{"formula": "InGaNSb", "sg": "P3m1, trigonal", "case": "(112̄0) face, 5.8 Å thick", "xc": "vdW-DF-C09", "remark": "doubtful: it includes the strain energy of another functional's geometry", "surface formation energy [J/m^2]": 0.54}
{"formula": "Rb₃Bi", "sg": "P6₃/mmc, hexagonal", "case": "(0001) face, 11.6 Å thick", "xc": "revPBE+D3(BJ)", "remark": "doubtful: it includes the strain energy of another functional's geometry", "surface formation energy [J/m^2]": 0.25}